PbZn<sub>5</sub>S<sub>6</sub> (C2/m) by HSE => calculated VBM–CBM gap 2.62 eV
Zr<sub>2</sub>O<sub>3</sub>S (P2<sub>1</sub>) by HSE => calculated VBM–CBM gap 4.11 eV
LaPr<sub>2</sub>BiO<sub>4</sub>I<sub>4</sub> (P4mm) by HSE (remark: 4f levels left out) => calculated VBM–CBM gap 3.47 eV
Ac<sub>3</sub>AlTe<sub>6</sub> (Cmc2<sub>1</sub>) by HSE => calculated VBM–CBM gap 2.11 eV
PdPtTe<sub>3</sub> (P2<sub>1</sub>/m) by HSE => calculated VBM–CBM gap 0.00 eV
Ac4Be3O9 (P21) by HSE => calculated VBM–CBM gap 4.99 eV
orthorhombic CuNb<sub>2</sub>O<sub>6</sub> by r²SCAN => calculated VBM–CBM gap 0.72 eV [experimental value: CuNb2O6 (phase not stated): band gap 1.9 eV]
Pb<sub>2</sub>TiO<sub>4</sub> (P4<sub>2</sub>/mbc) by HSE => calculated VBM–CBM gap 2.63 eV
Lu<sub>14</sub>Si<sub>14</sub>O<sub>47</sub> (P1) by r²SCAN => calculated VBM–CBM gap 2.52 eV
LiGdHg<sub>30</sub>Se<sub>8</sub>S<sub>24</sub> (Cm) by HSE => calculated VBM–CBM gap 0.66 eV
K<sub>3</sub>BiSe<sub>3</sub> (P2<sub>1</sub>3) by HSE => calculated VBM–CBM gap 2.87 eV
Li<sub>3</sub>AgZn<sub>2</sub>Ge<sub>2</sub>O<sub>8</sub> (P-4) by HSE => calculated VBM–CBM gap 2.89 eV